At the r2SCAN level, the (110) surface of zinc-blende HgSe [F-43m] (4.3 Å film) shows an E_vac − E_VBM of 5.6 eV. Measurements on HgSe (F-43m) find an ionisation energy of 5.8 eV (photoelectric threshold).

At the HSE06 level, a sheet of 2H-WSSe [P63mc] (2 layers) (remark: doubtful) shows an E_vac − E_VBM of 4.7 eV.

At the PBEsol level, a (112̄0) slab of HgZnBiBr (mercury zinc bismuth bromide) [P3m1] (7.0 Å film) shows an E_vac − E_VBM of 4.7 eV.

At the PBEsol level, a neutral Te vacancy in a sheet of GeCrTe3 (30-atom cell) (remark: doubtful) shows an E_vac − E_VBM of 5.1 eV.

At the PBE+D3(BJ) level, a (110) slab of sodium sulfide (Na₂S) [Fm3̄m] (11.3 Å film) shows an E_vac − E_VBM of 4.6 eV.

According to HSE06@PBE, a (010) slab of hafnium oxide (HfO₂) [P2₁2₁2] (7.7 Å film) has an E_vac − E_VBM of 5.0 eV.

At the PBE0@PBE level, a (110) slab of CsKSnCl₆ (cesium potassium tin chloride) [F4̄3m] (7.4 Å film) shows an E_vac − E_VBM of 8.6 eV.

According to r2SCAN, the (11-20) surface of In2Al3P4As [R3m] (8.0 Å film) has an E_vac − E_VBM of 5.8 eV.

At the PBEsol level, a two-dimensional (2D) nanosheet of BiSbSeTe₂ (remark: doubtful) shows an E_vac − E_VBM of 5.7 eV.

At the revPBE level, ordered Ga₀.₅Al₀.₅N(112̄0) surface [P3m1] (7.9 Å film) shows an E_vac − E_VBM of 5.5 eV.

According to HSE06, a two-dimensional (2D) nanosheet of molybdenum disulfide (MoS₂) (under +1.2% of biaxial strain in its plane) has an E_vac − E_VBM of 6.4 eV.

At the LDA level, a thin (110)-oriented layer of HfSnS₄ (hafnium tin sulfide) (about 8 Å thick ({100} on the underlying cubic axes), with Se for the outermost S) shows an E_vac − E_VBM of 6.2 eV.

According to HSE06@PBE, a thin (001)-oriented layer of cesium iodide (CsI) (about 12 Å thick) has an E_vac − E_VBM of 6.1 eV.

According to rev-vdW-DF2, a two-dimensional (2D) nanosheet of BiGeSbTe₄ [R3m] (1 layer) (remark: doubtful) has an E_vac − E_VBM of 5.4 eV.

According to PBE, a (001) slab of germanium (Ge) [P4₃2₁2] (7.1 Å film, hydrogen-capped) has an E_vac − E_VBM of 5.2 eV.

According to LDA+U, FLi₂MnO₂(010) surface [Cc] (8.7 Å film) has an E_vac − E_VBM of 4.8 eV.

According to PBEsol, a (110) slab of orthorhombic tridymite (silica) [C222₁] (4.4 Å film) has an E_vac − E_VBM of 8.4 eV. As measured, SiO2 (amorphous) has an ionisation energy of 9.4 eV.

At the PBEsol level, the (100) surface of Si2CN4 [Aea2] (5.5 Å film) shows an E_vac − E_VBM of 6.5 eV.

At the PBEsol level, ordered Cd₀.₅Hg₀.₅Se(112̄0) surface [P3m1] (6.5 Å film) shows an E_vac − E_VBM of 5.7 eV.

According to HSE06+D3(BJ), ordered InP₀.₅Sb₀.₅(112̄0) surface [P3m1] (17.8 Å film) has an E_vac − E_VBM of 4.8 eV.

At the PBEsol level, vacancy-ordered double perovskite cesium tellurium iodide(111) surface (6.7 Å film) shows an E_vac − E_VBM of 5.8 eV.

At the PBE level, the (010) surface of TaVO5 [P21/m] (3.7 Å film) shows an E_vac − E_VBM of 7.0 eV.

At the PW91 level, a (010) slab of tantalum pentoxide (Ta₂O₅) [Cmmm] (19.5 Å film) shows an E_vac − E_VBM of 5.6 eV.

According to PBE+D3(BJ), a two-dimensional (2D) nanosheet of BiSb₃Se₂Te₄ [Cm] (1 layer) has an E_vac − E_VBM of 5.0 eV.